The neutral V_Sc defect (10-fold site) in Sc4InS2 in No. 63 (28 atoms per supercell) was studied in r2SCAN, where its maximum atomic displacement in the host lattice equals 0.256 Å.
The neutral Ba_Ti defect in Ba3Ti2SnO9 in No. 35 (30 atoms per supercell) was studied in HSE06, where its maximum atomic displacement in the host lattice equals 1.412 Å.
The neutral Sc_i defect in ScFe2SnO6 in No. 146 (40 atoms per supercell) was studied in r2SCAN, where its maximum atomic displacement in the host lattice equals 2.954 Å.
The neutral C_i defect in Nb14WRh in No. 65 (32 atoms per supercell) was studied in r2SCAN, where its maximum atomic displacement in the host lattice equals 0.377 Å.
A neutral Sr interstitial in SrAg3Ga2 in P6/mmm (36-atom cell) was studied in r2SCAN, where its maximum atomic displacement in the host lattice equals 1.004 Å.
Within r2SCAN, a neutral Bi-on-Pd antisite (11-fold site) in Pd5BiAs in P4/mmm (28-atom cell) is found to have a maximum atomic displacement in the host lattice of 0.271 Å.
The neutral B_i defect in Be17Ta2 in No. 166 (38 atoms per supercell) was studied in r2SCAN, where its maximum atomic displacement in the host lattice equals 0.321 Å.
Within r2SCAN, a neutral Y interstitial in Y2PdAg in P4/mmm (32-atom cell) is found to have a maximum atomic displacement in the host lattice of 1.353 Å.
Within r2SCAN+D3(BJ), the neutral v_V defect (8-fold site) in trivanadium heptoxide in No. 59 (40 atoms per supercell) is found to have a maximum atomic displacement in the host lattice of 1.607 Å.
A neutral Sb interstitial in In7As2Sb5 in P1 (42-atom cell) was studied in r2SCAN, where its maximum atomic displacement in the host lattice equals 1.313 Å.
Within r2SCAN, the neutral O_i defect in Pd2Cu3 in No. 12 (30 atoms per supercell) is found to have a maximum atomic displacement in the host lattice of 0.462 Å.
Within r2SCAN, the neutral O_i defect in HfRh6Ga in No. 123 (32 atoms per supercell) is found to have a maximum atomic displacement in the host lattice of 0.167 Å.
Within HSE06, the neutral Zn_i defect in Zn6S5Se in No. 8 (36 atoms per supercell) is found to have a maximum atomic displacement in the host lattice of 0.145 Å.
The neutral Li_i defect in Cs2ZrBr5I in No. 107 (36 atoms per supercell) was studied in r2SCAN, where its maximum atomic displacement in the host lattice equals 0.082 Å.
Within PBEsol, the neutral H_i defect in Fe2Ni9Cu in No. 123 (48 atoms per supercell) is found to have a maximum atomic displacement in the host lattice of 0.046 Å.
The neutral O_i defect in La3Au2Ag3 in No. 189 (24 atoms per supercell) was studied in r2SCAN, where its maximum atomic displacement in the host lattice equals 0.612 Å.